PBEsol against the same mixture relaxed again run on monoclinic NbAs₂ (niobium diarsenide) [C2/m], compare: mixture finished: PBEsol energy relative to the mixture of competing phases = -90 meV atom⁻¹
PBEsol against the same mixture relaxed again run on Tl2RaGeTe4 [P-421c], compare: mixture finished: PBEsol energy relative to the mixture of competing phases = 1 meV atom⁻¹
PBEsol against the same mixture relaxed again run on monoclinic Zr₄IrSi₄ [C2/m], compare: mixture finished: PBEsol energy relative to the mixture of competing phases = 6 meV atom⁻¹
PBEsol against the same mixture relaxed again run on monoclinic TaNbOs₈ [C2], compare: mixture finished: PBEsol energy relative to the mixture of competing phases = 4 meV atom⁻¹